Computed values

[r²SCAN] As1 Ir1 Sb1 in P2₁/c, monoclinic: field gradient Vzz (Sb) = 13.6 ×10²¹ V/m², field gradient's asymmetry (Sb) = 0.85, quadrupole coupling size (Sb) = 178 MHz, highest NQR line (Sb) = 48.2 MHz, field gradient Vzz (As) = -11.8 ×10²¹ V/m², field gradient's asymmetry (As) = 0.67
[r2SCAN+rVV10] C6H4Cl2N2O in C2/c: field gradient Vzz (O) = -15.3 ×10²¹ V/m², field gradient's asymmetry (O) = 0.08, quadrupole coupling size (O) = 9.49 MHz, highest NQR line (O) = 2.84 MHz